Simulation summary

Calculations on Sc4TeS2 (space group Cmcm, no. 63) with r2SCAN meta-GGA yield a CIELAB lightness L* of 77, a color coordinate a* of -1, a b* (CIELAB color) of 11 and a CIELAB chroma C* of 11.
Calculations on Hf2N2Te (space group Immm) with r2SCAN shifted to the HSE06 gap yield a static refractive index n(0) of 2.86, an electronic part of the relative permittivity (εel) of 8.16, a refractive index at 589 nm of 3.12, a static electronic birefringence of 0.561, a 589 nm birefringence of 0.830 and a direct absorption edge (α = 1 μm⁻¹) of 2.39 eV.
Calculations on the Hf-Co-Pd compound Hf2CoPd (space group C2/m, no. 12) with r2SCAN meta-GGA yield a formation energy from the elements of -0.53 eV atom⁻¹.
Calculations on the Sr-La-Al compound SrLaAl (space group P63/mmc, no. 194) with r2SCAN meta-GGA yield a real relative permittivity (n² − k²) at 633 nm of -4.6 and a dielectric loss factor ε″ at 633 nm wavelength of 19.
Calculations on magnesium iron phosphide (MgFeP) (space group P4/nmm, no. 129) with r2SCAN meta-GGA yield a Fe 3d partial density of states at the Fermi level per eV per Fe atom of 0.087 and a P 3p partial density of states at the Fermi level per eV per P atom of 0.007.
Calculations on the Ti-Mo-Al compound TiMoAl6 (space group P4/mmm, no. 123) with r2SCAN meta-GGA yield an average volume of titanium atoms by Bader partitioning of 11.8 Å3, an average volume of molybdenum atoms by Bader partitioning of 26.2 Å3 and an average volume of aluminum atoms by Bader partitioning of 13.9 Å3.
Calculations on CaCuSb2 (space group P4/nmm) with r2SCAN meta-GGA yield a formation energy from the elements of -0.55 eV atom⁻¹.
With r2SCAN shifted to the HSE06 gap, we obtain for orthorhombic strontium hafnium oxide (space group Pnma, no. 62) a static refractive index n(0) of 1.95, an electronic part of the relative permittivity (εel) of 3.81, a refractive index at 589 nm of 1.98, a static electronic birefringence of 0.009, a 589 nm birefringence of 0.010 and a constringence of 45.
Calculations on magnesium platinum germanide (MgPt2Ge) (space group Cmcm, no. 63) with r2SCAN meta-GGA yield a real relative permittivity (n² − k²) at 633 nm of -3.1 and a dielectric loss factor ε″ at 633 nm wavelength of 18.
With r2SCAN+rVV10, we obtain for In3SbTe2 (indium antimony telluride) (space group Immm, no. 71) an average volume of indium atoms by Bader partitioning of 22.6 Å3, an average volume of antimony atoms by Bader partitioning of 33.4 Å3 and an average volume of tellurium atoms by Bader partitioning of 35.9 Å3.
Calculations on the Ti-Zn compound TiZn (space group P4/mmm, no. 123) with r2SCAN meta-GGA yield a density of states at the Fermi level of 0.50 per eV per atom.
With r2SCAN+rVV10, we obtain for C14H9O10S2Yb (space group P-1, no. 2) a distance between the nearest hydrogen and oxygen atoms of 0.96 Å, a distance between the nearest hydrogen and carbon atoms of 1.08 Å, a distance between the nearest carbon and oxygen atoms of 1.22 Å, a dNN(C–C) of 1.39 Å, a distance between the nearest oxygen and sulfur atoms of 1.45 Å and a distance between the nearest ytterbium and oxygen atoms of 2.19 Å.